| Compound | Space group | Functional | Result |
|---|---|---|---|
| orthorhombic GdWB₄ | Pbam, no. 55 | r2SCAN | VBM offset between the two spin channels 0.30 eV; width of the fully spin-polarized energy window above the CBM 0.04 eV |
| orthorhombic Ta₁₂Sn₃Sb | Pmmm, no. 47 | r2SCAN | Sb 5s orbital occupancy per atom 1.4; Sb 5s-band center vs. EF (occupied states) -10.95 eV; Sb 5p orbital occupancy per atom 3.4; Sb 5p-band center vs. EF (occupied states) -4.57 eV |